Computed values

We ran r²SCAN on tantalum vacancy hopping in tantalum nitride Ta$_4$N$_3$ [I4/mmm] (an ordered alloy, self-diffusion) (remark: not checked against measurements; activation energies built on it missed their lab check) and found that its migration barrier within the (001) plane is 3.67 eV and its upper bound on the 3D migration barrier is 4.95 eV.
When a C atom (in CHCl3MoO2; bonded to H and 2 O) of the adsorbed product of the step O-MoCl4* + HCOOH → O-MoCl3(O2CH)* + HCl (earlier: MoCl5 binds at O-H and loses Cl as HCl) on hydroxylated α-cristobalite SiO$_2$(101) (single silanols, 4.9 OH/nm²) (coverage 0.61 per nm²) is calculated with PBEsol ΔSCF on r2SCAN+rVV10 geometries (remark: its lab check passed, but had no case like this; the product may have lower forms; less sure, as electrons probably drifted into a level that the hole pulls down), the C 1s core-level binding energy (CLBE, from the surface's pre-adsorption vacuum level, aligned to one measured peak) is 294.58 eV.
We ran PBEsol + transition-state theory with r2SCAN vibrations on the aluminum vacancy in Ir-Al compound IrAl [Pm-3m] (remark: the same calculation in r2SCAN missed its lab check on diffusion in compounds) and found that its log10(D$_{defect}$ / cm² s⁻¹) at 300 °C is -22.3.
When interfacial Cu in the Ir(111)/Si$_3$N$_4$(0001) coincidence interface (beta polymorph of Si$_3$N$_4$) (one solute atom per 1.60 nm², matched at 25:3 surface cells, rotated by 30°, Si3N4 strained by 3.2% and 3.2%) is calculated with r²SCAN (remark: not checked against measurements; an idealized interface, with no sites tried inside the Si3N4; may not be fully relaxed), the fracture-surface segregation energy of a solute in Ir, from a bulk substitutional site to the Ir fracture surface, negative if bound is -0.34 eV.
When an O$_2$_i molecule in a-In-Ga-Zn-O at an In:Ga:Zn atomic ratio of 1:3:2 (at a site beside a void where it rests at charge 0 as a triplet O2 molecule, with O bonded to no metal, and O bonded to no metal) is calculated with r²SCAN (remark: a learned potential made the glass; not checked against measurements, and a related check on crystals missed; one site in one model), the correlation energy U including structural relaxation is 0.17 eV.
When a two-atom system of uncharged Ti and Pb in free space (lowest electronic state found, spin-unrestricted) is calculated with scalar-relativistic r2SCAN, the spin-squared expectation value ⟨S²⟩ at 0.3 Å is 0.00, the spin-squared expectation value ⟨S²⟩ at 0.35 Å is 0.00, the spin-squared expectation value ⟨S²⟩ at 0.4 Å is 0.00, the spin-squared expectation value ⟨S²⟩ at 0.45 Å is 0.00, the spin-squared expectation value ⟨S²⟩ at 0.5 Å is 0.00 and the spin-squared expectation value ⟨S²⟩ at 0.6 Å is 2.03.
When a surface Si atom (bonded to 3 Si, and to O of the adsorbate; 0.4 Å below the adsorbate-free surface's top heavy atom) beside intact adsorbed Si(OEt)4 on p(2×2) asymmetric-dimer reconstruction of clean Si(100) (coverage 0.85 per nm²) is calculated with r2SCAN on r2SCAN+rVV10 geometries (remark: at best metastable, as a reacted form is lower), the Bader effective charge of silicon in the ground state is 0.29 e and the atoms-in-molecules (AIM) charge on Si with the core vacancy present and its charge counted is -0.48 e.
We ran r2SCAN with HSE06 band edges on a substitutional indium impurity at the silicon site in 4H-SiC (on the 2b site with 4 C neighbours at a mean 1.89 Å) (remark: a lower state may be missing; a further charge may be stable; this method missed its lab check) and found that its maximum stable charge state is 0.00 e and its lowest stable charge state is -1 e.
We ran r2SCAN+rVV10 on dichlorobis(cyclopentadienyl)hafnium adsorbed on a full inhibitor layer of butanethiol (bound by BuSH → C4H9S* + ½ H2; 5.7 per nm²) on pristine Ru(0001) (1.57 nm² cell) and found that its minimum distance between hydrogen atoms of the molecule and hydrogen atoms of the inhibitors is 2.25 Å, its z-position of the precursor Hf relative to the top heavy atom of the undisturbed layer is 3.3 Å and its sum of the Bader net atomic charges over the adsorbed molecule is -0.01 e.
We ran B2GP-PLYP-D3(BJ)//ωB97X-D3(BJ) on dissociative electron ionisation of an isolated GeHF$_2$Cl molecule giving neutral GeF$_2$Cl, H⁺ and 2 outgoing electrons (remark: not checked against measurements) and found that its thermochemical threshold at 0 K is 17.04 eV.
When a Ga dangling bond (backed by three N) with added H near the interface of SiO2 on the polar faces of GaN (0.7 Å into the GaN from interface 1, the Ga face, (0001), of GaN against SiO2) is calculated with HSE (remark: one site in one model; the passivant doesn't stay bonded at the defect; the defect moves or rebonds away from this site), the net spin magnetic moment in charge state +1 is 1 μ_B and the peak single-atom spin from Hirshfeld population analysis, on Ga, in the +1 charge state is 0.44 μ_B.
When the reaction Zn-O + H2O → Zn-OH + H-O of one molecule with one Zn-O bond in glassy Zn$_2$SiO$_4$ (at one 1.93 Å bond picked for a low transition state, with the attacked Zn bonded to 4 O, and the leaving O to 1 Si and 2 Zn at angles of 107° and 117° to the bond) is calculated with PBE0-D3(BJ) on r2SCAN+rVV10 geometries (remark: a learned potential made the glass), the calculated band gap E$_g$ at Γ of the pristine host (no molecule present) is 4.85 eV and the calculated band gap E$_g$ of the simulation cell (Γ point, pre-reactive complex) is 4.88 eV.
When a substitutional cobalt impurity at the silicon site in zinc blende Si$_{0.5}$Ge$_{0.5}$ (an ordered alloy, net spin 2 μB at charge -1 and 3 μB at charge -2) is calculated with HSE (remark: such energies were too low in their lab check), the vertical photoluminescence energy for electron capture at charge -1 is 0.41 eV, the vertical photoionization energy for electron emission from charge state -2 is 0.58 eV, the vertical PL energy, valence band hole captured by the defect at q = -2 is 0.51 eV and the vertical absorption energy for exciting a valence band electron to the defect at charge -1 is 0.68 eV.
When the reaction Mo(cht)(CO)3 → Mo(cht)(CO)2* + CO (Mo(cht)(CO)3 = tricarbonyl(cycloheptatriene)molybdenum) at a full inhibitor layer of ethanol (bound by EtOH + OH* → C2H5O* + H2O; 5.4 per nm²), less one molecule per cell, on OH-terminated amorphous Al$_2$O$_3$ (7.2 OH nm⁻²) (1.11 nm² cell, gas at 10 Pa) is calculated with transition-state theory on optB88-vdW//r2SCAN+rVV10 (remark: not checked against measurements; a spectator ligand has slipped on or left its metal; from a constrained structure, not a true saddle; one patch of a glass that a learned potential made; the separated products may be too high; the slab has a lower form; with estimated vibrations), the log10 of the site-normalized net reaction rate in s⁻¹ at 150 °C, with competing channels neglected is -29.3, the log10 of the site-normalized net reaction rate in s⁻¹ at 250 °C, with competing channels neglected is -24.1 and the log10 of the site-normalized net reaction rate in s⁻¹ at 350 °C, with competing channels neglected is -20.6.
We ran r2SCAN+rVV10 on Si-doped o-HfO$_2$ (Pca2₁) at 6.25% of the cation sites, with the dopants layered in successive adjacent cation planes perpendicular to b (stress-free, Hf30Si2O64 cell, single domain, axis 1 the long one and 3 along the polarization as counted from fluorite) (remark: not checked against measurements; linear only in small strains) and found that its stiffness coefficient C11 is 322 GPa, its stiffness coefficient C22 is 380 GPa, its stiffness coefficient C33 is 408 GPa, its stiffness coefficient C23 is 137 GPa, its stiffness coefficient C13 is 102 GPa and its stiffness coefficient C12 is 135 GPa.
We ran harmonic transition-state theory on rev-vdW-DF2 on the elementary step Si$_2$H$_6$* + Cl* → SiH$_3$SiH$_2$* + HCl* on Cu(111) (remark: this method missed its lab check on barriers; an adsorbate has partly split) and found that its log10 of the forward rate constant in s⁻¹ at 200 °C, per site at unit coverages is 2.5, its log10 of the forward rate constant in s⁻¹ at 300 °C, per site at unit coverages is 4.3 and its log10 of the forward rate constant in s⁻¹ at 400 °C, per site at unit coverages is 5.6.
When arsenic at an interstitial site in tantalum nitride Ta$_3$N$_5$ [Cmcm] (in the growth that favours it most, with chemical potentials relative to the elements of 0 eV for As) is calculated with r2SCAN with HSE06 band edges (remark: a lower state may be missing; not checked against measurements), the defect formation energy ΔH$_D$,q (q = +3, E$_F$ = E$_V$) is -2.05 eV, the defect formation energy ΔH$_D$,q (q = +2, E$_F$ = E$_V$) is 0.00 eV, the defect formation energy ΔH$_D$,q (q = +1, E$_F$ = E$_V$) is 1.29 eV, the defect formation energy ΔH$_D$,q (q = -1, E$_F$ = E$_V$) is 5.42 eV, the defect formation energy ΔH$_D$,q (q = -3, E$_F$ = E$_V$) is 10.57 eV and the energy of defect formation with the Fermi level at the gap centre is 1.36 eV.
We ran scalar-relativistic r2SCAN on a two-atom system of uncharged O and Au in free space (lowest electronic state found, positive if the Au end is positive) and found that its dipole at 0.5 Å internuclear separation is -2.97 D, its dipole at 0.6 Å internuclear separation is -2.03 D, its dipole at 0.7 Å internuclear separation is -2.09 D, its dipole at 0.8 Å internuclear separation is -2.38 D, its dipole at 0.9 Å internuclear separation is -2.38 D and its dipole at 1 Å internuclear separation is -1.92 D.
When the decomposition of surface-bound HCOOH to surface-bound CHOH and O on Mo(110) with 7.1 coadsorbed F atoms per nm² (1.12 nm² cell) is calculated with rev-vdW-DF2 (remark: the barrier may be too high, as the path starts above the reactants' lowest state; the layer rearranges into a higher form than its reference, and a lower one may exist), the transition-state O–C bond length for the bond being broken is 1.61 Å, the absolute value of the transition-state imaginary frequency, frozen slab is 53 cm-1, the Bader charge on the adsorbate in the transition state (net) is -0.80 e and the ZPE difference between transition state and initial state is -0.02 eV.
We ran ωB97X-D3(BJ) on the gas-phase oxidative addition MoCp2 + SiH4 → MoH(SiH3)Cp2 and found that its Hirshfeld (stockholder) charge of molybdenum in the product is 0.32 e.
We ran r2SCAN+rVV10 on wurtzite ZnO doped with Al (12.5% of cation sites), charge-compensated by cation vacancies (6.25% of cation sites) (stress-free, one quasi-random Zn39Al6O48 cell) (remark: not checked against measurements) and found that its ε$_{11}$^S (static, ⊥ c) is 8.28 and its static dielectric constant along c at fixed strain is 9.73.
We ran r²SCAN on an O atom (bonded to 3 In at 2.05 to 2.13 Å) in low-density non-crystalline InGaZnO$_4$ (mass density 5.53 g/cm³) (defect-free, quenched sample 3) (remark: such values missed their lab check; a learned potential made the glass) and found that its C_Q(¹⁷O) is 3.14 MHz and its asymmetry parameter of the nuclear quadrupole interaction is 0.43.
We ran ωB97M(2)//PBE0-D3(BJ) on the gas-phase reaction BMe2(NEtMe) → BHMe2 + MeN=CHMe (remark: not checked against measurements) and found that its heat of reaction at 298 K (ΔH, negative if exothermic) is 210.2 kJ mol⁻¹.
When the Zr-Zn compound Zr$_2$Zn [I4/mmm] (r2SCAN structure) is calculated with HSE (remark: the lattice has imaginary phonons at 295 K in one or more functionals), the ρλ along the a axis at constant λ is 11.7 ×10⁻¹⁶ Ω m², the resistivity–mean free path product for transport along c, constant-λ approximation is 21.6 ×10⁻¹⁶ Ω m² and the constant-mean-free-path ρλ (harmonic mean over the three principal axes) is 13.8 ×10⁻¹⁶ Ω m².
We ran RPA@r2SCAN on r2SCAN+rVV10 geometries on the 180° domain wall on (10-10) in wurtzite CuI (the zigzag inversion boundary IDB*) (remark: not checked against measurements; a lower form on the path isn't counted; in a short cell, with convergence untested) and found that its domain wall energy density is 57 mJ/m² and its Peierls barrier of the domain wall per unit area is 111.0 mJ/m².
When arsenic at an interstitial site in aluminum antimonide AlSb is calculated with DD-RSH-CAM (remark: a lower state may be missing; a charge may not be stable; this method missed its lab check on levels), the PL band width W(300 K) for electron capture by the 0 state is 0.23 eV.
We ran RPBE//rev-vdW-DF2 on CH$_3$CH$_2$CH* → CH$_3$CH$_2$C* + H* on N/Ti-terminated TiN(100) and found that its intrinsic activation energy of the surface step, from the adsorbed reactant is 1.04 eV.
We ran optB88-vdW//rev-vdW-DF2 on SiH2I2 adsorbed on Si-terminated CoSi2(111) (remark: the same calculation in rev-vdW-DF2 missed its lab check) and found that its adsorbate binding energy (negative = attractive) is -0.63 eV and its E$_{form}$ (ref. HI(g), SiH$_4$(g), H$_2$(g)) is -2.00 eV.
We ran ωB97M-V//ωB97X-D3(BJ) on the gas-phase dissociation Ni(EtCp)(OH) → Ni(OH) + EtCp (remark: not checked against measurements) and found that its bond dissociation energy (BDE) at 0 K is 3.40 eV.
We ran rev-vdW-DF2//r2SCAN+rVV10 on the reaction O(surface) + F2(g) → 2 F(surface) + 1/2 O2(g) on rearranged form of fluorinated wurtzite ZnO(10-10), with F, after replacing 0.7 O per nm² by 2 F each (1.34 nm² cell) (remark: not checked against measurements; a rebuilt layer, which a real surface needn't reach) and found that its mean energy of reaction for building up this coverage from zero is -4.22 eV.
We ran CCSD(T)//PBE0-D3(BJ) on the gas-phase reaction Al(C2H5)I2 → AlHI2 + C2H4 (remark: the same calculation in ωB97M-V missed its lab check) and found that its ΔH$_{rxn}$ at 298 K is 127.1 kJ mol⁻¹.
When a substitutional boron impurity at the yttrium site in yttrium aluminum nitride YAl$_3$N$_4$ [Cm] (an ordered alloy) is calculated with r²SCAN, the B–N nearest-neighbour bond length for charge +2 is 1.59 Å and the B off-site displacement, q = +2 is 0.35 Å.